First-principles data

SrAu5Sn2 (Immm) by r²SCAN -> resistivity × MFP, worst axis 17.1 ×10⁻¹⁶ Ω m²
C40 VGe2 (P6422) by r²SCAN -> C_abs/V of a small sphere in water (400–700 nm) 8.7 μm²/μm³, C_abs/V of a small sphere in water (700–1350 nm) 2.7 μm²/μm³